Computed values

Crystal & Symmetry & System & Method & Remark & Result \\
\hline
scandium indium nitride ScInN$_{2}$ & P3m1, #156 & neutral Sc-on-In antisite (site 1 of 3), 36-atom cell, chemical potentials of the pure elements & DFT (r2SCAN) & - & E$_{form}$ -4.3 eV \\
Y$_{2}$H$_{6}$P$_{3}$F$_{3}$ & P321, #150 & neutral F vacancy, cell size N$_{atoms}$ = 42 & DFT (r2SCAN) & - & total spin magnetic moment of the cell 1 μB; highest spin moment of any atom 0.059 μB \\
SnSi$_{2}$Ge$_{3}$ & P3m1, #156 & - & DFT (PBEsol) & - & mean density of states in a window of roughly ±0.4 eV centred on E$_{F}$ 0.088 states/eV per atom \\
Sn2SeSTe2 & - & sheet & MACE-MPA-0 (machine-learned potential) & - & E$_{f}$ -0.2 eV per atom \\
SnSiO$_{4}$ & Pmn2$_{1}$, #31 & (100) surface, t$_{film}$ = 5.9 Å & MACE-MPA-0 (machine-learned potential) & - & surface energy σ 0.6 J m⁻² \\
GeSi$_{7}$ & R3m, #160 & neutral interstitial Li, +1% equibiaxial strain in (0001) ∥ cubic {111}, supercell size: 32 atoms, pure elemental reservoirs & SevenNet-0 (machine-learned potential) & - & E$_{form}$ -0.1 eV \\
Al3BAs4 & R3m & (11-20) surface, 3.8 Å film & DFT (PBE) & - & ionization energy 5.2 eV \\
magnesium metagermanate ilmenite & - & (0001) surface, t$_{film}$ = 18.6 Å & DFT (PBEsol) & - & EA 2.2 eV \\
WC-type niobium nitride & - & Zr-on-Nb substitution, substitution level 1/18 & DFT (r2SCAN) & - & mean density of states in a window of roughly ±0.4 eV centred on E$_{F}$ 0.218 states/eV per atom \\
yttrium orthoaluminate & R32, #155 & N-on-O substitution (next to 2 Al and 2 Y), 16.7% N-doped & DFT (LDA) & - & total spin magnetic moment of the cell 1 μB; highest spin moment of any atom 0.245 μB \\
monoclinic KO$_{3}$Cl & P2$_{1}$/m, #11 & neutral K vacancy, cell size N$_{atoms}$ = 40 & DFT (PBEsol) & - & avg. 1NN radial relaxation around the defect (+ outward, − inward) 0.124 angstrom; maximum host-atom displacement Δr$_{max}$ 0.305 angstrom \\
titanium tungsten carbide Ti$_{3}$WC$_{2}$ & Ima2, #46 & N-on-C substitution (next to 4 Ti and 2 W), substitution level 1/8 & PET-OMAD-S (machine-learned potential) & doubtful: it relaxed to a cell whose proportions differ from the given one's by over 8% & substitution energy -1.6 eV \\